Computed values

Compound & Symmetry & Method & E$_{f}$ [eV atom⁻¹] \\
\hline
monoclinic YVI$_{5}$ (yttrium vanadium iodide) & C2/m & r2SCAN+U+rVV10 & -1.2 \\
C5 Hf1 Tc4 & No. 194 & r2SCAN meta-GGA & 0.0 \\
rhombohedral Ti$_{2}$AsF & R$\bar{3}$m & r2SCAN+rVV10 & -1.5 \\
triclinic TiFeB$_{2}$O$_{6}$ & P1 & r2SCAN+U & -2.6 \\
tetragonal Mn$_{3}$GeTe & P4/nmm & r2SCAN+rVV10 & -0.3 \\
La3Co14Ir & P-62m & r2SCAN meta-GGA & 0.0 \\
KP3I4 & P-1 & r2SCAN+rVV10 & -0.4 \\
orthorhombic LuNbO$_{3}$ (lutetium niobium oxide) & Pbcm & r2SCAN+rVV10 & -3.4 \\